## Sc$_{2}$Mg$_{2}$Ti [#139]
r2SCAN results
mean Bader basin volume (Sc): 16.4 Å³
mean Bader basin volume (Mg): 24.6 Å³
mean Bader basin volume (Ti): 29.8 Å³

## Y$_{2}$Sc$_{3}$Sn$_{2}$ [#12]
r2SCAN results
theoretical band gap with spin-orbit coupling: 0.00 eV